First-principles data

With HSE06 on r2SCAN geometries, we obtain for an In atom (neighbours O at 2.07, 2.11, 2.13, 2.20, 2.39 and 2.40 Å; nearest metal Zn at 2.84 Å; 5.5 Å from the defect) at an O vacancy with one H 2.8 Å away (charge 0; as H on metal; the missing O was bonded to 1 Ga and 3 Zn; the metals nearest to the vacant site are Zn at 1.9 Å, In at 2.2 Å, Zn at 2.6 Å, Zn at 2.7 Å and Zn at 3.1 Å) in amorphous InGaZnO4 quenched at 3 K/ps (remark: not checked against measurements; a learned potential made the glass; it may ionize in a larger cell; this method's Ga and In couplings were 30 to 70% too small in two measured radicals; the isotropic part lacks core polarization; this form is never the stable one in HSE06) an isotropic ¹¹⁵In hyperfine coupling of 71.5 MHz, a principal ¹¹⁵In hyperfine value (smallest in size) of 69.7 MHz, a principal ¹¹⁵In hyperfine value (middle in size) of 69.8 MHz and a principal ¹¹⁵In hyperfine value (largest in size) of 75.1 MHz.
Calculations on F on O's site next to a vacancy of O in cubic Sc2O3 in Ia-3 (charge +1, atom: Sc with 4 O at 2.03 to 2.15 Å and 1 F at 2.27 Å, 2.0 Å from the defect) with r2SCAN ΔSCF (remark: such values missed their lab check, which had only other elements) yield a core-level Sc 2p binding-energy shift (relative to the same site in the perfect crystal) of -0.50 eV, a core-level Sc 2p binding-energy shift (relative to the mean over Sc's sites in the perfect crystal) of -0.52 eV, an initial-state part of the Sc 2p shift (relative to the same site in the perfect crystal) of 0.36 eV and a final-state (screening) part of the Sc 2p shift (relative to the same site in the perfect crystal) of -0.86 eV.
Calculations on the band of the O-H stretch of weakly hydrogen-bonded OH bonded to Si (the lower in wavenumber of 2 such; one mode per cell) at the reacting site before the step O-HfCl3* + glycol → O-HfCl2(OCH2CH2OH)* + HCl (earlier: HfCl4 binds at O-H and loses Cl as HCl) on α-cristobalite SiO2(101) with 4.9 single silanols per nm² (1.6 nm² cell) with PBEsol yield a mean length of the stretching bonds of 0.984 Å.
With DD-PBE0 on HSE06 geometries, we obtain for a cadmium atom occupying a magnesium lattice site (Cd_Mg) in MgO (charge +1, spin 1/2, about D2h symmetry, nucleus: Cd with 6 O at 2.14 to 2.22 Å, part of the defect, 2.14 Å from the atom with the most spin) (remark: the isotropic part lacks core polarization) an isotropic ¹¹¹Cd hyperfine coupling a of 606 MHz and an axial ¹¹¹Cd hyperfine coupling b (A∥ = a + 2b) of 62.3 MHz.